First-principles data

optB88-vdW//rev-vdW-DF2 predicts that Mo(NH2)(HF)F adsorbed on Mo/N-terminated β-Mo2N(001) (remark: the same calculation in rev-vdW-DF2 missed its lab check) has a formation energy (against Mo(s), HF(g), NH3(g) and H2(g)) of -2.41 eV.